Within r2SCAN+rVV10, belloite (CuOHCl) is found to have a bulk over shear modulus of 2.36, a longitudinal sound speed of 4.58 km/s, a transverse sound speed of 2.38 km/s, a mean sound speed of 2.67 km/s, a Debye temperature of 342 K and a minimum lattice thermal conductivity of 0.96 W/(m K).
Within r2SCAN, orthorhombic Ca2SiS4 (Fddd) is found to have a bulk over shear modulus of 2.36, a longitudinal sound speed of 5.87 km/s, a transverse sound speed of 3.05 km/s, a mean sound speed of 3.41 km/s, a Debye temperature of 351 K and a minimum lattice thermal conductivity of 0.80 W/(m K).
Within r2SCAN, tetragonal Rh2CoMn (P4/mmm) (remark: metallic, and in good metals electrons carry most of the heat) is found to have a bulk over shear modulus of 2.10, a longitudinal sound speed of 5.66 km/s, a transverse sound speed of 3.06 km/s, a mean sound speed of 3.41 km/s, a Debye temperature of 426 K and a minimum lattice thermal conductivity of 1.2 W/(m K).
Within r2SCAN, monoclinic Ga2Ca8Ge (C2/m) (remark: metallic, and in good metals electrons carry most of the heat) is found to have a bulk over shear modulus of 1.55, a longitudinal sound speed of 4.41 km/s, a transverse sound speed of 2.60 km/s, a mean sound speed of 2.88 km/s, a Debye temperature of 275 K and a minimum lattice thermal conductivity of 0.55 W/(m K).
rhombohedral TiMn3Se6 (R3) was studied in r2SCAN (remark: metallic, and in good metals electrons carry most of the heat), where its bulk over shear modulus equals 2.77, its longitudinal sound speed equals 4.38 km/s, its transverse sound speed equals 2.17 km/s, its mean sound speed equals 2.43 km/s, its Debye temperature equals 261 K and its minimum lattice thermal conductivity equals 0.63 W/(m K).
Within r2SCAN, rhombohedral AgCuPtPd (R3m) (remark: metallic, and in good metals electrons carry most of the heat) is found to have a bulk over shear modulus of 3.02, a longitudinal sound speed of 4.36 km/s, a transverse sound speed of 2.09 km/s, a mean sound speed of 2.35 km/s, a Debye temperature of 285 K and a minimum lattice thermal conductivity of 0.79 W/(m K).
Within r2SCAN, orthorhombic IrRhCrMo (Pmmm) (remark: metallic, and in good metals electrons carry most of the heat) is found to have a bulk over shear modulus of 1.76, a longitudinal sound speed of 5.78 km/s, a transverse sound speed of 3.29 km/s, a mean sound speed of 3.65 km/s, a Debye temperature of 451 K and a minimum lattice thermal conductivity of 1.2 W/(m K).
Within r2SCAN+U, cubic MoTl2NaF6 (Fm-3m) is found to have a bulk over shear modulus of 2.20, a longitudinal sound speed of 3.47 km/s, a transverse sound speed of 1.85 km/s, a mean sound speed of 2.06 km/s, a Debye temperature of 244 K and a minimum lattice thermal conductivity of 0.63 W/(m K).
Within r2SCAN, orthorhombic Al8Rh2Cr (Immm) (remark: metallic, and in good metals electrons carry most of the heat) is found to have a bulk over shear modulus of 1.59, a longitudinal sound speed of 6.99 km/s, a transverse sound speed of 4.09 km/s, a mean sound speed of 4.54 km/s, a Debye temperature of 552 K and a minimum lattice thermal conductivity of 1.4 W/(m K).
CrFe3Ir12 (P4/mmm) was studied in r2SCAN (remark: metallic, and in good metals electrons carry most of the heat), where its bulk over shear modulus equals 1.76, its longitudinal sound speed equals 5.32 km/s, its transverse sound speed equals 3.02 km/s, its mean sound speed equals 3.36 km/s, its Debye temperature equals 417 K and its minimum lattice thermal conductivity equals 1.1 W/(m K).
hexagonal Al3PdTi2 (P63/mmc) was studied in r2SCAN (remark: metallic, and in good metals electrons carry most of the heat), where its bulk over shear modulus equals 1.50, its longitudinal sound speed equals 7.09 km/s, its transverse sound speed equals 4.21 km/s, its mean sound speed equals 4.67 km/s, its Debye temperature equals 554 K and its minimum lattice thermal conductivity equals 1.4 W/(m K).
Within r2SCAN+rVV10, monoclinic C5H13Cl3N2Zn (P21) is found to have a bulk over shear modulus of 2.78, a longitudinal sound speed of 3.57 km/s, a transverse sound speed of 1.76 km/s, a mean sound speed of 1.97 km/s, a Debye temperature of 268 K and a minimum lattice thermal conductivity of 0.82 W/(m K).
tetragonal PtRh2Fe3 (P4/mmm) was studied in r2SCAN (remark: metallic, and in good metals electrons carry most of the heat), where its bulk over shear modulus equals 2.32, its longitudinal sound speed equals 5.36 km/s, its transverse sound speed equals 2.80 km/s, its mean sound speed equals 3.14 km/s, its Debye temperature equals 393 K and its minimum lattice thermal conductivity equals 1.1 W/(m K).
Within r2SCAN+rVV10, trigonal CaBa2Te3 (P-3m1) is found to have a bulk over shear modulus of 1.72, a longitudinal sound speed of 3.55 km/s, a transverse sound speed of 2.03 km/s, a mean sound speed of 2.26 km/s, a Debye temperature of 198 K and a minimum lattice thermal conductivity of 0.37 W/(m K).
tetragonal GaIn3Ba (I4mm) was studied in r2SCAN (remark: metallic, and in good metals electrons carry most of the heat), where its bulk over shear modulus equals 1.80, its longitudinal sound speed equals 3.38 km/s, its transverse sound speed equals 1.91 km/s, its mean sound speed equals 2.13 km/s, its Debye temperature equals 208 K and its minimum lattice thermal conductivity equals 0.43 W/(m K).
tetragonal SnBe2SiP4 (I-4) was studied in r2SCAN, where its bulk over shear modulus equals 1.39, its longitudinal sound speed equals 7.25 km/s, its transverse sound speed equals 4.39 km/s, its mean sound speed equals 4.86 km/s, its Debye temperature equals 549 K and its minimum lattice thermal conductivity equals 1.3 W/(m K).